Calculated properties

Formula & Symmetry & Method & Remark & ΔE_mix vs. Fm-3m PbSe and Fm-3m SnSe [meV atom⁻¹] \\
\hline
SnPb3Se4 & Pm-3m & DFT-PBEsol & doubtful: the cell and its end members may not have kept one structure & 5.368 \\
Pb1 Se4 Sn3 & No. 221 & PBE0 & doubtful: it includes the strain energy of another functional's geometry & 19.17 \\
Pb1 Se2 Sn1 & No. 123 & DFT (LDA) & doubtful: the cell and its end members may not have kept one structure & 3.756 \\